SnHf<sub>2</sub>SSe<sub>5</sub> in Cm was studied in r²SCAN+D3(BJ), where its volume equals 25.5 Å³ per atom. Within DFT (LDA), GaPd<sub>2</sub>Sc in Fm-3m (remark: doubtful: it includes the strain energy of another functional's geometry) is found to have a formation energy of -0.89 eV per atom. The (110) surface of PtGaGe in F-43m (10.5 Å film) was studied in DFT-r2SCAN (remark: doubtful), where its density of states within about 0.2 eV of the Fermi level equals 0.354 states/eV per atom. Within DFT-r2SCAN, a neutral Zn-on-Cd antisite in CdZn2SeTe2 in I-4m2 (30-atom cell, from the pure elements) is found to have a formation energy of -0.05 eV. Pd<sub>2</sub>HfSr in P4/mmm was studied in MACE-MPA-0 (machine-learned potential), where its shear modulus (Hill average) equals 32.71 GPa, its Young's modulus (Hill average) equals 84.25 GPa, its elastic constant C11 equals 119.9 GPa, its elastic constant C12 equals 52.19 GPa, its elastic constant C13 equals 33.31 GPa and its elastic constant C33 equals 119.7 GPa. The (0001) surface of Cu<sub>3</sub>Au<sub>2</sub> in R-3m (7.1-Å-thick slab) was studied in PET-MAD-S 1.6 (machine-learned potential), where its surface energy equals 1.25 J/m². As measured, Cu0.6Au0.4 (alloy) has a mean surface energy of 0.93 J/m² (1123 K). A substitutional Hf impurity at the Zr site in TaZr<sub>2</sub>Ba<sub>3</sub>O<sub>9</sub> in P-3m1 (1 in every 4 substituted) was studied in DFT-HSE06, where its density of states within about 0.4 eV of the Fermi level equals 0.171 states/eV per atom. A (100)-oriented slab of Ni<sub>4</sub>Pd<sub>4</sub>Rh (film thickness ~8 Å, plane indexed on the ordered lattice, Pt replacing the outermost Ni atoms) was studied in DFT-HSE06, where its computed band gap equals 0.00 eV. Within WC, NiVGe in Pnma (remark: doubtful: it includes the strain energy of another functional's geometry) is found to have a formation energy of -0.38 eV per atom. Zr<sub>5</sub>Ge<sub>3</sub> in Fmmm was studied in r²SCAN+SOC, where its density of states within about 0.4 eV of the Fermi level equals 0.859 states/eV per atom. Within DFT-r2SCAN, Hf5C4N in Immm is found to have a volume of 12.3 Å³ per atom. Within DFT-PBEsol, Sn<sub>4</sub>Si<sub>4</sub>C<sub>5</sub>Ge<sub>3</sub> in P1 is found to have a density of states within about 0.4 eV of the Fermi level of 0.112 states/eV per atom.